{"compound": "amorphous SiO2 with 4.1 OH per nm²", "system": "Cl atom (bonded to In; accepting an H bond from O) of intact adsorbed InCl3, coverage 0.69 per nm²", "method": "r²SCAN ΔSCF on r²SCAN+rVV10 geometries", "remark": "its lab check passed, but had no case like this; one small patch, and a learned potential made the glass; the surface is metastable, as it has a lower form", "Cl 2p3/2 XPS peak position on a binding-energy scale zeroed at the adsorbate-free surface's vacuum level and calibrated with one measured line [eV]": 204.97}
{"compound": "Cl-terminated Si(100)-(2×1) (one Cl per dimer atom)", "system": "surface Cl atom (bonded to Si of the adsorbate; 3.6 Å above the adsorbate-free surface's top heavy atom) beside reacted Si2H6 (split into ClH3Si (with Cl from the slab, with no bond to the surface) and SiH3 (on Si)), coverage 0.85 per nm²", "method": "r²SCAN ΔSCF on r²SCAN+rVV10 geometries", "remark": "its lab check passed, but had no case like this; other products may be lower", "Cl 2p3/2 XPS peak position on a binding-energy scale zeroed at the adsorbate-free surface's vacuum level and calibrated with one measured line [eV]": 205.18}
{"compound": "O-covered Ir(111) (0.25 ML, fcc sites, 2×2)", "system": "Cl atom (in AlCl2; bonded to Al) of reacted AlMeCl2 (split into AlCl2 (on Ir and O) and CH3 (on O)), coverage 0.98 per nm²", "method": "RPBE ΔSCF on r²SCAN+rVV10 geometries", "remark": "its lab check passed, but had no case like this; other products may be lower", "binding energy Eb of the chlorine 2p3/2 level with respect to the Fermi energy after calibration to one experimental line [eV]": 198.35}
{"compound": "gaseous trichloro(propyl)silane (Si(nPr)Cl3)", "system": "Cl atom (bonded to Si; one of 3 alike), isolated molecule", "method": "PBEsol ΔSCF on r²SCAN+rVV10 geometries", "Cl 2p3/2 BE (vs. E_vac, one-point calibration to experiment) [eV]": 206.13, "chemical shift ΔEb of the chlorine 2p3/2 binding energy relative to chlorine bonded to hydrogen in HCl vapour [eV]": -1.26}
{"compound": "adsorbate-free Rh(111)", "system": "Cl atom (bonded to 3 Rh of the surface) of reacted SiMeCl3 (split into CH3Cl2Si (on Rh) and Cl (on Rh)), coverage 1.01 per nm²", "method": "r²SCAN ΔSCF on r²SCAN+rVV10 geometries", "remark": "its lab check passed, but had no case like this; other products may be lower", "binding energy Eb of the chlorine 2p3/2 level with respect to the Fermi energy after calibration to one experimental line [eV]": 198.64}
{"compound": "F/a-Al2O3 at 7.2 F atoms nm⁻²", "system": "Cl atom (bonded to Si, and to Al of the surface) of intact adsorbed SiH2Cl2, coverage 0.90 per nm²", "method": "PBEsol ΔSCF on r²SCAN+rVV10 geometries", "remark": "its lab check passed, but had no case like this; one small patch, and a learned potential made the glass; the surface is metastable, as it has a lower form", "Cl 2p3/2 XPS peak position on a binding-energy scale zeroed at the adsorbate-free surface's vacuum level and calibrated with one measured line [eV]": 206.78}
{"compound": "Si3N4 (amorphous, 4.3 NH2 + 4.3 NH per nm²)", "system": "Cl atom (bonded to Si; accepting an H bond from N; Cl-Si 2.08 Å; one of 2 alike) of intact adsorbed SiHCl3, coverage 0.86 per nm²", "method": "HSE06 ΔSCF on r²SCAN+rVV10 geometries", "remark": "its lab check passed, but had no case like this; one small patch, and a learned potential made the glass; the surface is metastable, as it has a lower form", "Cl 2p3/2 XPS peak position on a binding-energy scale zeroed at the adsorbate-free surface's vacuum level and calibrated with one measured line [eV]": 203.96}
{"compound": "bare NiSi (010) substrate (Pnma axes, b < a, c)", "system": "Cl atom (bonded to Sn, and to Ni of the surface) of intact adsorbed SnCl4, coverage 0.89 per nm²", "method": "RPBE ΔSCF on r²SCAN+rVV10 geometries", "remark": "its lab check passed, but had no case like this; the thin slab distorts; the surface is metastable, as it has a lower form; partly dissociated, with a bond stretched by over 18%; at best metastable, as a reacted form is lower", "binding energy Eb of the chlorine 2p3/2 level with respect to the Fermi energy after calibration to one experimental line [eV]": 198.56}
{"compound": "adsorbate-free In2O3(111) in the bixbyite structure", "system": "Cl atom (in ClMoO2; bonded to Mo) of reacted MoO2Cl2 (split into ClMoO2 (on In and O) and Cl (on In)), coverage 0.56 per nm²", "method": "PBEsol ΔSCF on r²SCAN+rVV10 geometries", "remark": "its lab check passed, but had no case like this; other products may be lower", "Cl 2p3/2 XPS peak position on a binding-energy scale zeroed at the adsorbate-free surface's vacuum level and calibrated with one measured line [eV]": 205.15}
{"compound": "0.25 ML O(hcp)/Ru(0001)-(2×2)", "system": "Cl atom (bonded to Al, and to Ru of the surface) of intact adsorbed AlCl3, coverage 0.99 per nm²", "method": "RPBE ΔSCF on r²SCAN+rVV10 geometries", "remark": "its lab check passed, but had no case like this", "binding energy Eb of the chlorine 2p3/2 level with respect to the Fermi energy after calibration to one experimental line [eV]": 198.82}
{"compound": "OH-terminated m-HfO2(-111) (terminal OH: 2.3 nm⁻², bridging OH: 2.3 nm⁻²)", "system": "Cl atom (bonded to Si; one of 3 alike) of intact adsorbed Si2Cl6, coverage 0.76 per nm²", "method": "r²SCAN ΔSCF on r²SCAN+rVV10 geometries", "remark": "its lab check passed, but had no case like this; partly dissociated, with a bond stretched by over 18%; at best metastable, as a reacted form is lower", "Cl 2p3/2 XPS peak position on a binding-energy scale zeroed at the adsorbate-free surface's vacuum level and calibrated with one measured line [eV]": 204.52}
{"compound": "gaseous chlorodimethylgallium (GaMe2Cl)", "system": "Cl atom (bonded to Ga), isolated molecule", "method": "RPBE ΔSCF on r²SCAN+rVV10 geometries", "remark": "its lab check passed, but lacked some of these elements", "Cl 2p3/2 BE (vs. E_vac, one-point calibration to experiment) [eV]": 204.78, "chemical shift ΔEb of the chlorine 2p3/2 binding energy relative to chlorine bonded to hydrogen in HCl vapour [eV]": -2.61}
{"compound": "AlN(10-10) fully covered with Al-OH and N-H groups (one OH per top Al, one H per top N)", "system": "Cl atom (in Cl3Hf; bonded to Hf; one of 3 alike) of the adsorbed product of the step O-H* + HfCl4 → O-HfCl3* + HCl, coverage 1.08 per nm²", "method": "HSE06 ΔSCF on r²SCAN+rVV10 geometries", "remark": "its lab check passed, but had no case like this; the surface is metastable, as it has a lower form; the product may have lower forms", "Cl 2p3/2 XPS peak position on a binding-energy scale zeroed at the adsorbate-free surface's vacuum level and calibrated with one measured line [eV]": 203.50}
{"compound": "bare RuAl(110)", "system": "Cl atom (bonded to W, and to Al and Ru of the surface) of intact adsorbed WOCl4, coverage 1.00 per nm²", "method": "r²SCAN ΔSCF on r²SCAN+rVV10 geometries", "remark": "its lab check passed, but had no case like this; at best metastable, as a reacted form is lower", "binding energy Eb of the chlorine 2p3/2 level with respect to the Fermi energy after calibration to one experimental line [eV]": 198.51}
{"compound": "Si0.5Ge0.5(100)-(2×1), with one H on each dimer atom", "system": "Cl atom (in ClH2Si; bonded to Si) of the adsorbed product of the step Si-H* + SiH2Cl2 → Si-SiH2Cl* + HCl, coverage 0.82 per nm²", "method": "HSE06 ΔSCF on r²SCAN+rVV10 geometries", "remark": "its lab check passed, but had no case like this; one random arrangement of the alloy; the product may have lower forms", "Cl 2p3/2 XPS peak position on a binding-energy scale zeroed at the adsorbate-free surface's vacuum level and calibrated with one measured line [eV]": 204.23}
{"compound": "bare Mo(110)", "system": "Cl atom (bonded to 3 Mo of the surface) of reacted HfCp2Cl2 (split into C10H9ClHf (on Mo), H (on Mo) and Cl (on Mo)), coverage 0.89 per nm²", "method": "RPBE ΔSCF on r²SCAN+rVV10 geometries", "remark": "its lab check passed, but had no case like this; other products may be lower", "binding energy Eb of the chlorine 2p3/2 level with respect to the Fermi energy after calibration to one experimental line [eV]": 199.39}
{"compound": "amorphous InGaZnO4 with 6.9 OH per nm²", "system": "Cl atom (bonded to Si; accepting an H bond from O; one of 3 alike) of intact adsorbed SiCl4, coverage 0.86 per nm²", "method": "HSE06 ΔSCF on r²SCAN+rVV10 geometries", "remark": "its lab check passed, but had no case like this; one small patch, and a learned potential made the glass; the surface is metastable, as it has a lower form; at best metastable, as a reacted form is lower", "Cl 2p3/2 XPS peak position on a binding-energy scale zeroed at the adsorbate-free surface's vacuum level and calibrated with one measured line [eV]": 203.74}
{"compound": "clean TiN(100) surface", "system": "Cl atom (bonded to Ta, and to Ti of the surface; one of 4 alike) of intact adsorbed TaCl5, coverage 0.86 per nm²", "method": "RPBE ΔSCF on r²SCAN+rVV10 geometries", "remark": "its lab check passed, but had no case like this", "binding energy Eb of the chlorine 2p3/2 level with respect to the Fermi energy after calibration to one experimental line [eV]": 199.28}
{"compound": "adsorbate-free W(110)", "system": "Cl atom (bonded to 3 W of the surface; one of 3 alike) of reacted Si(nPr)Cl3 (split into C3H7Si (on W) and 3 × Cl (on W)), coverage 0.88 per nm²", "method": "RPBE ΔSCF on r²SCAN+rVV10 geometries", "remark": "its lab check passed, but had no case like this; other products may be lower", "binding energy Eb of the chlorine 2p3/2 level with respect to the Fermi energy after calibration to one experimental line [eV]": 199.66}
{"compound": "clean, distorted cubic TaN(100) surface", "system": "Cl atom (in ClH2Si; bonded to Si, and to Ta of the surface) of reacted SiH2Cl2 (split into ClH2Si (on Ta) and Cl (on Ta)), coverage 0.65 per nm²", "method": "r²SCAN ΔSCF on r²SCAN+rVV10 geometries", "remark": "its lab check passed, but had no case like this; the thin slab distorts; the surface is metastable, as it has a lower form; the slab is probably too thin, so it may be 0.4 eV off; other products may be lower", "binding energy Eb of the chlorine 2p3/2 level with respect to the Fermi energy after calibration to one experimental line [eV]": 200.10}
{"compound": "bare Cu(111)", "system": "Cl atom (bonded to Si; one of 2 alike) of intact adsorbed SiH2Cl2, coverage 1.14 per nm²", "method": "PBEsol ΔSCF on r²SCAN+rVV10 geometries", "remark": "its lab check passed, but had no case like this", "binding energy Eb of the chlorine 2p3/2 level with respect to the Fermi energy after calibration to one experimental line [eV]": 199.18}
{"compound": "gaseous zirconium tetrachloride (ZrCl4)", "system": "Cl atom (bonded to Zr; one of 4 alike), isolated molecule", "method": "r²SCAN ΔSCF on r²SCAN+rVV10 geometries", "remark": "its lab check passed, but lacked some of these elements", "Cl 2p3/2 BE (vs. E_vac, one-point calibration to experiment) [eV]": 206.00, "chemical shift ΔEb of the chlorine 2p3/2 binding energy relative to chlorine bonded to hydrogen in HCl vapour [eV]": -1.39, "ΔBE_initial(Cl 2p3/2) vs. Cl bonded to H in HCl(g) [eV]": 0.15, "final-state term of ΔBE(Cl 2p3/2) vs. gas-phase HCl (reference Cl bonded to H) [eV]": -1.54}
{"compound": "clean anatase TiO2(101)", "system": "Cl atom (bonded to Ti of the surface) of the adsorbed product of the step HfCl4 → HfCl3* + Cl*, coverage 0.86 per nm²", "method": "r²SCAN ΔSCF on r²SCAN+rVV10 geometries", "remark": "its lab check passed, but had no case like this; the product may have lower forms", "Cl 2p3/2 XPS peak position on a binding-energy scale zeroed at the adsorbate-free surface's vacuum level and calibrated with one measured line [eV]": 203.16}
{"compound": "bare GaN(10-10)", "system": "Cl atom (in Cl3Hf; bonded to Hf, and to Ga of the surface; one of 2 alike) of the adsorbed product of the step HfCl4 → HfCl3* + Cl*, coverage 1.01 per nm²", "method": "r²SCAN ΔSCF on r²SCAN+rVV10 geometries", "remark": "its lab check passed, but had no case like this; the product may have lower forms", "Cl 2p3/2 XPS peak position on a binding-energy scale zeroed at the adsorbate-free surface's vacuum level and calibrated with one measured line [eV]": 204.32}
{"compound": "bare NiAl(110)", "system": "Cl atom (in Cl4W; bonded to W, and to Al of the surface; one of 4 alike) of reacted WCl6 (split into Cl4W (on Al and Ni) and 2 × Cl (on Al and Ni)), coverage 1.08 per nm²", "method": "PBEsol ΔSCF on r²SCAN+rVV10 geometries", "remark": "its lab check passed, but had no case like this; other products may be lower", "binding energy Eb of the chlorine 2p3/2 level with respect to the Fermi energy after calibration to one experimental line [eV]": 198.92}
{"compound": "adsorbate-free Al(111)", "system": "Cl atom (in Cl3Mo; bonded to Mo, and to Al of the surface; one of 3 alike) of the adsorbed product of the step MoCl4* → MoCl3* + Cl* (earlier: MoCl5 dissociates at its bond to Cl), coverage 0.91 per nm²", "method": "PBEsol ΔSCF on r²SCAN+rVV10 geometries", "remark": "its lab check passed, but had no case like this; the product may have lower forms", "binding energy Eb of the chlorine 2p3/2 level with respect to the Fermi energy after calibration to one experimental line [eV]": 198.81}
{"compound": "uncovered (111) face of CoSi2 with a terminal silicon–cobalt–silicon trilayer", "system": "Cl atom (in Cl3Zr; bonded to Zr, and to Si of the surface; one of 2 alike) of reacted ZrCl4 (split into Cl3Zr (on Co and Si) and Cl (on Co and Si)), coverage 0.91 per nm²", "method": "RPBE ΔSCF on r²SCAN+rVV10 geometries", "remark": "its lab check passed, but had no case like this; other products may be lower", "binding energy Eb of the chlorine 2p3/2 level with respect to the Fermi energy after calibration to one experimental line [eV]": 198.77}